Simulation summary

Compound, Space group, System, Functional, Remark, Result
gas-phase formation of Zn(C2H5)(OOH) and C2H6 from Zn(C2H5)2 and H2O2 by protonolysis, -, -, ωB97M-V//ωB97X-D3(BJ), -, enthalpy of reaction at 298 K -79.5 kJ mol⁻¹; Gibbs free energy of reaction at 100 °C and 1 bar -78.6 kJ mol⁻¹; Gibbs free energy of reaction at 200 °C and 1 bar -78.3 kJ mol⁻¹; Gibbs free energy of reaction at 300 °C and 1 bar -78.0 kJ mol⁻¹; Gibbs free energy of reaction at 400 °C and 1 bar -77.6 kJ mol⁻¹
amorphous In-Ga oxide (In:Ga = 1:2), -, "O atom (neighbours Ga at 1.80 Å (which has 4 O), Ga at 1.98 Å (5 O), In at 2.29 Å (6 O); 2.59 Å from the defect) at an O vacancy holding one H (charge +1; as H on metal; the missing O was bonded to 1 In and 3 Ga; nearest metals Ga at 1.9 Å, Ga at 1.9 Å, Ga at 2.4 Å, In at 2.7 Å and Ga at 3.2 Å)", r2SCAN meta-GGA, "not checked against measurements; a learned potential made the glass; without the cell's charged background, about 0.2 eV higher per unit of positive charge; with the core hole its sign may differ", initial-state oxygen 1s core-electron binding energy minus its mean value in the film without defects 0.31 eV; initial-state O 1s core-level shift (CLS) from the same atom's binding energy in the pristine structure 0.50 eV
4-atom magnesium nucleus on the clean TiN(100) surface, -, lowest flat-lying form, r2SCAN+rVV10, -, "shortest Mg-Mg internuclear distance in the cluster 2.96 Å; d_min to surface N 2.14 Å; ms of the cluster (Hirshfeld, net) 0.0 Bohr magnetons; metal–support adhesion energy of the whole cluster, with the free cluster held in its adsorbed shape (positive if bound) 5.39 eV"
hydroxylated m-HfO2(001) surface at a bridging OH coverage of 7.6 nm⁻², -, "band of the O-H stretch of hydrogen-bonded OH bonded to two Hf (the lower in wavenumber of 2 such; one mode per cell) at the reacting site after the step O-H* + O-HfCl3* → (O)2HfCl2* + HCl (earlier: HfCl4 binds at O-H and loses Cl as HCl; one surface proton had also moved), 1.1 nm² cell", DFT (PBEsol), the product may have lower forms, average bond length for the stretching mode 1.034 Å
the reaction Ru(CH2CHCHCH2)(PhEt)* → Ru(PhEt)* + CH2CHCHCH2* on Ru(0001) precovered with 7.5 O per nm², -, "1.59 nm² cell, PhEt: ethylbenzene", RPBE//rev-vdW-DF2, "the barrier may be far too high, as the path may not begin at the reactant's lowest pose; DFT didn't follow the whole path; the saddle is mainly another motion than the bond's breaking", "TS energy vs. gas-phase reactant 2.63 eV; transition-state destabilisation relative to the clean surface, both energies referenced to the gas (positive = less stable) 2.17 eV"
amorphous In-Zn oxide (In:Zn = 1:1), -, "O atom (bonded to 2 In and 1 Zn; 2.89 Å from the defect) at an O vacancy holding two H (charge +2; as one H on metal and a hydroxyl; the missing O was bonded to 3 In; nearest metals In at 1.9 Å, In at 2.3 Å, In at 2.7 Å, Zn at 3.3 Å and Zn at 3.4 Å)", r2SCAN meta-GGA, such values missed their lab check; a learned potential made the glass; includes a lasting rearrangement of the glass, ¹⁷O QCC (C_Q) 4.96 MHz; quadrupole asymmetry parameter η 0.18
adsorbed HF on the Al-terminated ZrAl3(110) slab in the D0₂₃ structure, -, -, detailed balance with unit sticking on optB88-vdW//rev-vdW-DF2, "the same calculation in rev-vdW-DF2 missed its lab check on binding energies; some starts fell apart, so it may be short-lived", log10(k_des/s⁻¹) at 200 °C 11.5; log10(k_des/s⁻¹) at 300 °C 12.0; log10(k_des/s⁻¹) at 400 °C 12.3
InP (indium phosphide), -, "Os atom occupying an In lattice site, charge +1, atom: P with 1 Os at 2.27 Å and 3 In at 2.64 Å, 2.3 Å from the defect", HSE06 ΔSCF on r2SCAN geometries, "such values missed their lab check, which had only other elements; one k-point can split like atoms by about 0.3 eV", P 2p core-electron binding energy shift (ΔCEBE) relative to the pristine lattice 0.68 eV
copper grain-boundary diffusion along the CSL Σ5 (210)[001] symmetric tilt boundary in face-centred cubic iridium, -, -, RPBE, the same calculation in r2SCAN missed its lab check, "[001] diffusion activation energy, migration plus any defect formation 2.06 eV; [1-20] diffusion activation energy, migration plus any defect formation 2.64 eV; activation energy in the easiest direction minus the bulk value -1.75 eV; minimum Qgb plus segregation energy, relative to lattice diffusion -1.93 eV"
surface dissociation step AlH3* + * → AlH2* + H* on Al/Ru-terminated RuAl(110), -, -, harmonic transition-state theory on optB88-vdW//rev-vdW-DF2, the same calculation in rev-vdW-DF2 missed its lab check on barriers, log10 of the rate constant of the forward reaction in s⁻¹ at 200 °C 12.2; log10 of the rate constant of the forward reaction in s⁻¹ at 300 °C 12.4; log10 of the rate constant of the forward reaction in s⁻¹ at 400 °C 12.5; log₁₀ of the surface reaction probability per collision from the gas phase at 300 °C 0.0
"silanol-terminated SiO2 (α-cristobalite, (101) face) with 4.9 single ≡Si–OH sites per nm²", -, "C atom (in C4H10InO3; bonded to 3 H and C; one of 2 alike) of the adsorbed product of the step O-InEt2* + O3 → O-InEt(OOOEt)* (earlier: InEt3 binds at O-H and loses Et as C2H6), coverage 0.61 per nm²", r2SCAN ΔSCF on r2SCAN+rVV10 geometries, not checked against measurements; the product may have lower forms, core-level C 1s binding-energy shift (relative to C bonded to 3 H and C in gaseous InEt3) 0.06 eV; initial-state part of the C 1s shift (relative to C bonded to 3 H and C in gaseous InEt3) 0.66 eV; final-state (screening) part of the C 1s shift (relative to C bonded to 3 H and C in gaseous InEt3) -0.60 eV
the aqueous cleavage of the Ge-O bond of Ge(SiH3)3-OH (a cluster model of SiGe) by H3PO4, -, "3 further explicit waters, etchant at 1 mol/L, direct path with no adduct", PBE0-D3(BJ)/SMD//B3LYP-D4, this method missed its lab check, "overall free-energy barrier ΔG‡ (25 °C, largest climb from the reactants or any earlier minimum) 49.4 kJ mol⁻¹; lg(k/s⁻¹) per bond from Eyring theory at 25 °C and c(etchant) = 1 mol/L 4.1"
interstitial-type O defect near the boundary of non-crystalline Al2O3 on non-crystalline InGa3Zn2O8, -, "2.2 Å into the amorphous InGa3Zn2O8 from interface 1, bonded to 1 Al + 1 In + 1 Zn at charge +2, bonded to 2 Al + 1 Ga + 1 Zn at charge -2", r2SCAN meta-GGA, one site in one model; includes a wider rearrangement of the stack; the defect moves or rebonds away from this site; not converged with the cell's size; its depth differs with its charge; the same calculation in HSE06 missed its lab check, effective U for charge state 0 1.28 eV; effective U for charge state -1 -1.59 eV
the aqueous cleavage of the Y-O bond of YCl2(H2O)-OY(OH)2(H2O) (a cluster model of Y2O3) by HF, -, "3 further explicit waters, etchant at 1 mol/L, a path on which the metal first binds the new group", B3LYP-D4/C-PCM, "this method missed its lab check; another path, with a much lower barrier, may be taken instead; the metal has fewer neighbors than in many solids, so may react far more easily than its film; the metal may hold too few waters; ωB97M-V's barriers on metals are below measured ones; forms with a further bridge, which can be much lower, were left out", Gibbs energy change at 25 °C on going from the structure at the foot of the ωB97M-V barrier to the one at its top 46.1 kJ mol⁻¹
amorphous In-Zn mixed oxide with a molar In-to-Zn ratio of 1:5, -, "Zn atom (bonded to 4 O; 3.74 Å from the defect) at an O vacancy (charge +2; the missing O was bonded to 1 In and 3 Zn; nearest metals Zn at 2.4 Å, Zn at 2.5 Å, Zn at 2.7 Å, Zn at 3.1 Å and In at 3.1 Å)", r2SCAN meta-GGA, such values missed their lab check; a learned potential made the glass; includes a lasting rearrangement of the glass, electric quadrupole interaction constant C_Q(⁶⁷Zn) -17.9 MHz; quadrupole asymmetry parameter η 0.86
layered hexagonal (held flat) AlN with As on 2.08% of the anion sites, -, "stress-free, Al48N47As cell", r2SCAN+rVV10, -, mean Bader net atomic charge on aluminum 2.52 e; mean Bader net atomic charge on nitrogen -2.53 e; mean Bader net atomic charge on arsenic -2.38 e
3C-SiC, F-43m, "P on Si's site next to interstitial H, 3C polytype, charge +1, spin 1/2, about C3v symmetry, nucleus: C with 4 Si at 1.86 to 1.89 Å, 4.37 Å from the atom with the most spin, mean of 3 alike", r2SCAN on HSE06 geometries, this charge is never the stable one; in a test radical the isotropic part was over 25% off the all-electron value, ¹³C Fermi contact term a 23.9 MHz; dipolar ¹³C hyperfine coupling constant T (A∥ = a_iso + 2T) 1.65 MHz
the gas-phase protolysis SiH2(N(CH3)2)(OH) + H2O → SiH(N(CH3)2)(OH)2 + H2, -, -, ωB97X-D3(BJ), -, "newly formed Si–O bond distance in product 1 1.64 Å; Si–O Mayer bond order in the first product (new bond) 1.25; net atomic charge of Si in the first product by Hirshfeld partitioning 0.47 e; interatomic distance for the second product's new H-H bond 0.76 Å; Mayer BO (new H-H bond, product 2) 1.00"
gaseous Ru(CO)3(tBu-dad), -, "name: tricarbonyl(1,4-di-tert-butyl-1,4-diazabutadiene)ruthenium", G0W0@ωB97X-D3(BJ)//ωB97X-D3(BJ), not checked against measurements, "BE of occupied level 7 (levels counted from the highest, degeneracies grouped) 11.8 eV; BE of occupied level 8 (levels counted from the highest, degeneracies grouped) 12.2 eV; BE of occupied level 9 (levels counted from the highest, degeneracies grouped) 12.8 eV; BE of occupied level 10 (levels counted from the highest, degeneracies grouped) 13.2 eV; BE of occupied level 11 (levels counted from the highest, degeneracies grouped) 13.2 eV; BE of occupied level 12 (levels counted from the highest, degeneracies grouped) 13.6 eV"
reaction Mo((CH3)3CN)2(N(CH3)2)2(g) + 12 HCOOH(g) → Mo(s) + 2 CH3C(CH2)CH3(g) + 8 CO2(g) + 8 CO(g) + 13 H2(g) + 4 NH3(g), -, -, r2SCAN+rVV10//rev-vdW-DF2, "this method missed its lab check, putting depositions too far uphill", ΔEel for the reaction 11.52 eV; ΔG at 200 °C with each gas at 1 bar -5.48 eV; ΔG at 300 °C with each gas at 1 bar -8.36 eV; ΔG at 400 °C with each gas at 1 bar -11.27 eV
sapphire (alumina), -, "O vacancy next to a Hf atom occupying an Al lattice site, charge 0, spin 1/2, about C1 symmetry, nucleus: Al with 5 O at 1.81 to 2.02 Å, 2.69 Å from the atom with the most spin", PBEsol on HSE06 geometries, -, ²⁷Al quadrupolar coupling constant -7.54 MHz; spin density integrated over the atom's Voronoi cell 0.139 electrons
Ni2Si, Pnma, "V on Ni's site, the lowest of the inequivalent sites, rich limits set by the pure elements or spontaneous vacancies, ignoring other compounds", PBEsol on r2SCAN geometries, not checked against measurements, dissolution energy of V from bulk V (Ni-rich) 0.77 eV; dissolution energy of V from bulk V (Si-rich) -0.17 eV
H3PO4-assisted hydrolysis of the Si–N bond in the silicon nitride cluster model Si(NH2)F2-NH2 in aqueous solution, -, "3 further explicit waters, etchant at 1 mol/L, associative path", PBE0-D3(BJ)/SMD//B3LYP-D4, this method missed its lab check, Gibbs free energy at 25 °C of adduct intermediate Int1 referenced to the infinitely separated reactants -28.6 kJ mol⁻¹
clean β-Si3N4(0001) slab, -, "surface Si atom (bonded to 3 N, and to N of the adsorbate; 0.3 Å below the adsorbate-free surface's top heavy atom) beside intact adsorbed N2O, coverage 0.67 per nm²", r2SCAN ΔSCF on r2SCAN+rVV10 geometries, "its lab check passed, but had no case like this; the surface is metastable, as it has a lower form", "Si 2p3/2 core-level binding energy (CLBE, from the surface's pre-adsorption vacuum level, aligned to one measured peak) 107.36 eV; EB(Si 2p3/2) − EB(substrate Si 2p3/2) 0.55 eV; initial-state part of BE(Si 2p3/2) − BE(substrate Si 2p3/2) 0.65 eV; final-state relaxation term in BE(Si 2p3/2) − BE(substrate Si 2p3/2) -0.10 eV"
amorphous Ga-Zn mixed oxide with a molar Ga-to-Zn ratio of 5:1, -, "O atom (bonded to 2 Ga and 2 Zn; 3.12 Å from the defect) at interstitial H (charge -1; as a hydroxyl; nearest metals Ga at 2.4 Å, Ga at 2.6 Å, Zn at 2.7 Å, Ga at 3.0 Å and Ga at 3.2 Å)", LAK on r2SCAN geometries, such values missed their lab check; a learned potential made the glass; metals trap two of the electrons; includes a lasting rearrangement of the glass, ¹⁷O QCC (C_Q) -3.13 MHz
H3PO4-facilitated water attack on cluster-modeled SiO2 (SiF3-OSiF3) with Si-O bond rupture in an aqueous medium, -, "3 further explicit waters, etchant at 1 mol/L, associative path", ωB97M-V/SMD//B3LYP-D4, this method missed its lab check, electronic energy of the post-reactive complex measured from the reactants at infinite separation -43.5 kJ mol⁻¹
Ge-centred dangling bond with Si₂Ge back-bonds near the SiO2/Si0.5Ge0.5(001) interface with Si0.5Ge0.5 at its own relaxed lattice constant, -, "0.9 Å into the Si0.5Ge0.5 from interface 1, total charge 0, reaction: Ge-H + HF → Ge-F + H2", HSE06 + transition-state theory with a kT/h prefactor, one path at one site in one model; not checked against measurements, "common logarithm of the forward rate coefficient in s⁻¹, with zero-point correction, at 125 °C -9.3; common logarithm of the forward rate coefficient in s⁻¹, with zero-point correction, at 400 °C 0.0; common logarithm of the zero-point-corrected back-reaction rate in s⁻¹ at 125 °C 1.4; common logarithm of the zero-point-corrected back-reaction rate in s⁻¹ at 400 °C 6.3"
solid Y(C12H19N2)3 (C12H19N2 has SMILES CC(C)N=C(C#CC1CC1)[N-]C(C)C), -, "molecular crystal, space group P-1, 2 formula units per primitive cell, hypothetical packing copied from the Ho analogue, an ordered model of a disordered crystal", rev-vdW-DF2, this method missed its lab check on differences between like compounds; this functional's sublimation energies depend on the pseudopotentials, sublimation energy excluding zero-point and thermal contributions 204.2 kJ mol⁻¹; sublimation enthalpy at 298 K from the static energy with a −2RT correction 199.2 kJ mol⁻¹; crystal dissociation energy into unrelaxed monomers 223.0 kJ mol⁻¹; negative of the monomer deformation energy in the crystal (−E_def) -18.8 kJ mol⁻¹
"aqueous conversion of [Ce(C4H4O6)(OH)(H2O)5] (distorted pentagonal bipyramidal, doublet, ligand bound by 1 carboxyl O, protonated at alcohol O ×2) to [Ce(C4H4O6)(OH)(H2O)4] (dodecahedral, doublet, ligand bound by 1 alcohol OH and 2 carboxyl O, protonated at alcohol O and coordinated alcohol O)", -, "balanced by liquid water; ligand, in any protonation state: L-tartrate", r2SCAN-D4/SMD//B3LYP-D4 with no outer waters, "not checked against measurements; Ce's f orbital was held fixed, which can move it by several kJ/mol", standard Gibbs energy difference (products − reactants) at 25 °C 4.4 kJ mol⁻¹
Sc(MeCp)3 adsorbed on Al/Sc-terminated Al3Sc(111) precovered with 2.5 CH3CH(CH2)CH3 per nm², -, 2.03 nm² cell, rev-vdW-DF2, -, Bader charge on the adsorbate (net) -0.23 e; ΔΦ_ads -0.70 eV; highest harmonic wavenumber of the adsorbate 3152 cm-1
amorphous 1:2:1 indium-gallium-zinc oxide, -, "O atom (bonded to 2 In, 1 Ga and 1 Zn at 2.00 to 2.19 Å), defect-free, quenched sample 8", r2SCAN meta-GGA, such values missed their lab check; a learned potential made the glass, ¹⁷O QCC (C_Q) 1.76 MHz; quadrupole asymmetry parameter η 0.79
MgCl2(10-14) slab, -, "reaction Mg* + 2 Cl* + 2 CH3COOH(g) → Mg vacancy + Mg(CH3COO)2(g) + 2 HCl(g) at a top Mg atom (originally bonded to 5 Cl), 1.56 nm² cell", RPBE//r2SCAN+rVV10, r2SCAN+rVV10 missed its lab check on which materials etch, energy of the overall reaction per atom removed 1.68 eV